formula & space group & method & result \\
\hline
Rb$_3$Dy$_2$ErS$_6$ & C2/m & r²SCAN+rVV10 shifted to the HSE06 gap & n(589 nm, E ⊥ ab) 2.17; refractive index for 589 nm light polarised parallel to the b-axis 2.28; RI at 589 nm (along a) 2.28 \\
TiTaC & C2/m & DFT (r2SCAN) & ε$_1$ at 633 nm 6.9; Im(ε) at 633 nm 17 \\
BaLaON & Pmc21 & DFT (r2SCAN) & energy separation between the two highest valence bands 0.19 eV \\
Ba$_3$Au$_4$Al$_4$ & I-43m & DFT (r2SCAN) & unscreened intraband plasma energy 2.72 eV; lowest plasmon energy 10.20 eV; −ε′/ε″ (633 nm) 0.29; solar energy absorption of an opaque layer 42 %; luminous transmittance T$_{lum}$ for a 10 nm thin film 31 %; ⟨ε$_2$^inter⟩ (800–2500 nm) 35 \\
VCo$_2$Rh & P4/mmm & DFT (r2SCAN) & V/N 12.1 Å3/atom \\
Cr$_2$TiSe$_6$ & C2/m & r²SCAN+rVV10 & total magnetic moment per atom 0.55 Bohr magnetons per atom \\
Ca$_2$SnO$_4$ & Pccn & DFT (r2SCAN) & ⟨V$_{Bader}$⟩(Ca) 12.4 Å^3; ⟨V$_{Bader}$⟩(Sn) 9.5 Å^3; ⟨V$_{Bader}$⟩(O) 15.2 Å^3 \\
lanarkite-type Pb$_2$O(SeO$_4$) & - & DFT (r2SCAN) & elastic tensor component C$_{11}$ 83.9 GPa; elastic tensor component C$_{12}$ 36.1 GPa; elastic tensor component C$_{13}$ 22.2 GPa; elastic tensor component C$_{22}$ 82.2 GPa; elastic tensor component C$_{23}$ 16.9 GPa; elastic tensor component C$_{33}$ 73.4 GPa \\